DFT results

Neutral antisite Al on the Sc sublattice (Al_Sc) in ScPt6Al intermetallic (P4/mmm, no. 123) (32-atom host supercell) was studied in HSE, where its electronic DOS in a window of about ±0.4 eV centered on the Fermi energy equals 0.465 states/eV per atom.